formula, symmetry, case, functional, remark, κL at 300 K with 1 × 10¹⁷ defects/cm³ [W/m-K], phonon thermal conductivity at 300 K and a defect density of 1 × 10¹⁸ cm⁻³ [W/m-K], phonon thermal conductivity at 300 K and a defect density of 1 × 10¹⁹ cm⁻³ [W/m-K], phonon thermal conductivity at 300 K and a defect density of 1 × 10²⁰ cm⁻³ [W/m-K]
4H-silicon carbide, "P6_3mc, No. 186", "molybdenum substituting for silicon (Mo_Si), neutral defects on silicon k sites in 4H, 2 unpaired spins each, orientationally averaged", PBEsol (partly with r²SCAN force constants) + T-matrix and Boltzmann transport, "the same calculation in r2SCAN missed its lab check; leaves out scattering by the defect's spin or reorientation; from a small supercell, whose images affect the defect strongly", 420, 390, 298, 157